With bond-order (force field), we obtain for a (010) slab of monoclinic ordered Cd₀.₈Zn₀.₂Te (Cm, no. 8) (9.0 Å thick film) a surface formation energy of 0.60 J m⁻².

Calculations on a (110) slab of tetragonal Sc₅AuCu₄ (P4/mmm, no. 123) (9.2 Å thick film) with DFT-PBEsol yield a surface formation energy of 1.37 J m⁻².

With DFT-r2SCAN, we obtain for a (100) slab of orthorhombic CaLa₂Ni₂ (Cmmm, no. 65) (4.1 Å thick film) a surface formation energy of 0.80 J m⁻².

Calculations on a (100) slab of tetragonal GaAl₄As₂Sb₃ (I4̄m2, no. 119) (8.4 Å thick film) with HISS (remark: doubtful: it includes the strain energy of another functional's geometry) yield a surface formation energy of 0.70 J m⁻².

Calculations on a (100) slab of tetragonal BaAu₃Si (I4mm, no. 107) (7.0 Å thick film) with DFT-r2SCAN yield a surface formation energy of 0.73 J m⁻².

Calculations on a (110) slab of tetragonal Ti₅Ru₄Al (P4/mmm, no. 123) (4.3 Å thick film) with DFT-HSE06 (remark: doubtful: it includes the strain energy of another functional's geometry) yield a surface formation energy of 2.42 J m⁻².

Calculations on the (11-20) surface of ScZrP2 (R-3m) (9.2 Å film) with DFT-r2SCAN yield a surface formation energy of 1.63 J m⁻².

Calculations on a (001) slab of tetragonal ScZrGe (P4/nmm, no. 129) (15.0 Å thick film) with DFT-PBEsol yield a surface formation energy of 1.04 J m⁻².

Calculations on a (110) slab of orthorhombic ordered Hf₁.₅Zr₀.₅Co (Pmc2₁, no. 26) (11.4 Å thick film) with HISS (remark: doubtful: it includes the strain energy of another functional's geometry) yield a surface formation energy of 2.36 J m⁻².

With DFT-r2SCAN, we obtain for a (110) slab of tetragonal Sr₂CaMg₃ (P4/mmm, no. 123) (11.5 Å thick film) a surface formation energy of 0.54 J m⁻².

With MACE-MPA-0 (machine-learned potential), we obtain for a (101) slab of tetragonal Hf₂MoSi₂ (P4/mbm, no. 127) (11.4 Å thick film) a surface formation energy of 2.39 J m⁻².

Calculations on a (010) slab of monoclinic SrBiO₂Cl (P2₁/m, no. 11) (8.4 Å thick film) with DFT-r2SCAN yield a surface formation energy of 0.53 J m⁻².

Calculations on the (110) surface of Fr2ScAgCl6 (Fm-3m) (7.3 Å film) with DFT-HSE06 yield a surface formation energy of 0.16 J m⁻².

Calculations on a (010) slab of orthorhombic In₂Ga₃As₂Sb₃ (Imm2, no. 44) (8.6 Å thick film) with DFT-r2SCAN yield a surface formation energy of 0.52 J m⁻².

With DFT (LDA), we obtain for a (112̄0) slab of hexagonal LaSeF (lanthanum fluoride selenide) (P6₃/mmc, no. 194) (8.4 Å thick film) (remark: doubtful: it includes the strain energy of another functional's geometry) a surface formation energy of 0.93 J m⁻².

With DFT-r2SCAN, we obtain for a (101̄0) slab of hexagonal La₆GaSb₂ (P6̄2m, no. 189) (22.1 Å thick film) a surface formation energy of 0.78 J m⁻².

Calculations on a (101) slab of tetragonal Ta₂Pt (I4/mmm, no. 139) (13.7 Å thick film) with PET-OMAD-S (machine-learned potential) yield a surface formation energy of 2.73 J m⁻².

Calculations on a (112̄0) slab of rhombohedral LaScSe₂ (R3̄m, no. 166) (4.0 Å thick film) with DFT-PBEsol yield a surface formation energy of 0.90 J m⁻².

With DFT-HSE06, we obtain for the (110) surface of SrLa4Ag5 (P4/mmm) (10.7 Å film) (remark: doubtful: it includes the strain energy of another functional's geometry) a surface formation energy of 0.74 J m⁻².

With DFT-HSE06, we obtain for a (101̄0) slab of trigonal Fe₂Co₃Ge (P3̄m1, no. 164) (10.3 Å thick film) (remark: doubtful: it includes the strain energy of another functional's geometry) a surface formation energy of 2.37 J m⁻².

With PET-OMAD-S (machine-learned potential), we obtain for a (112̄0) slab of hexagonal Ti₂SnN (P6₃/mmc, no. 194) (6.3 Å thick film) a surface formation energy of 1.76 J m⁻².

With DFT-r2SCAN, we obtain for the (010) surface of Sc2Mn2Ga2C (C2/m) (4.9 Å film) (remark: doubtful: the reference from which the result counts may be unsound) a surface formation energy of 1.58 J m⁻².

With SevenNet-l3i5 (machine-learned potential), we obtain for a (101) slab of tetragonal Zr₄NiP (P4/mcc, no. 124) (8.1 Å thick film) a surface formation energy of 1.27 J m⁻².

With MEAM (force field), we obtain for a (0001) slab of hexagonal Co (cobalt) (P6/mmm, no. 191) (11.2 Å thick film) a surface formation energy of 2.05 J m⁻². In experiments on Co (phase not stated), the mean surface energy is 2.282 J/m² (high temperature, printed temperature unit doubtful).

Calculations on a (001) slab of monoclinic SrP₂ (P2₁/c, no. 14) (5.9 Å thick film) with DFT-r2SCAN yield a surface formation energy of 0.57 J m⁻².

Calculations on a (100) slab of monoclinic SnTaO₃ (C2, no. 5) (7.7 Å thick film) with r2SCAN+D3(BJ)-ATM yield a surface formation energy of 0.90 J m⁻².

With vdW-DF2, we obtain for a (101̄0) slab of hexagonal Sr₂Au₃Al₆ (P6̄2m, no. 189) (6.9 Å thick film) (remark: doubtful: it includes the strain energy of another functional's geometry) a surface formation energy of 1.03 J m⁻².

Calculations on the (010) surface of LaRu2B2 (Fddd) (6.8 Å film) with DFT-r2SCAN yield a surface formation energy of 2.04 J m⁻².

With SevenNet-l3i5 (machine-learned potential), we obtain for a (100) slab of tetragonal YbCu₂Si₂ (I4/mmm, no. 139) (3.9 Å thick film) a surface formation energy of 1.13 J m⁻².

With r2SCAN+SOC, we obtain for the (101) surface of Ba5Sr4Mg (P4/mmm) (12.9 Å film) (remark: doubtful: it includes the strain energy of another functional's geometry) a surface formation energy of 0.43 J m⁻².

Calculations on a (111) slab of cubic Mn₃Pt (Pm3̄m, no. 221) (4.1 Å thick film) with DFT-HSE06 (remark: doubtful: it includes the strain energy of another functional's geometry) yield a surface formation energy of 2.81 J m⁻².

With DFT-HSE06, we obtain for a (001) slab of tetragonal HfZr₂CN₂ (I4/mmm, no. 139) (13.8 Å thick film) (remark: doubtful: it includes the strain energy of another functional's geometry) a surface formation energy of 1.27 J m⁻².